Calculated properties

According to r²SCAN, the complex formed by substitutional yttrium on the zirconium site and substitutional tantalum on the zirconium site in monoclinic ZrO2 in P21/c has a minimum computed energy of the pair at 4.56 Å relative to the pair at its shortest separation (total charge 0) of 0.13 eV.
According to r²SCAN, the complex formed by an oxygen vacancy and substitutional indium on the hafnium site in monoclinic HfO2 has a minimum computed energy of the pair at 3.57 Å relative to the pair at its shortest separation (total charge +1) of 0.60 eV, a minimum computed energy of the pair at 3.73 Å relative to the pair at its shortest separation (total charge +1) of 0.70 eV, a minimum computed energy of the pair at 3.92 Å relative to the pair at its shortest separation (total charge +1) of 0.61 eV, a minimum computed energy of the pair at 4.28 Å relative to the pair at its shortest separation (total charge +1) of 0.64 eV, a minimum computed energy of the pair at 4.52 Å relative to the pair at its shortest separation (total charge +1) of 0.64 eV and a minimum computed energy of the pair at 4.77 Å relative to the pair at its shortest separation (total charge +1) of 0.61 eV.
At the r²SCAN level, C on N's site next to O on N's site in wurtzite GaN in P63mc shows a minimum computed energy of the pair at 4.5 Å relative to the pair at its shortest separation (total charge 0) of 0.18 eV.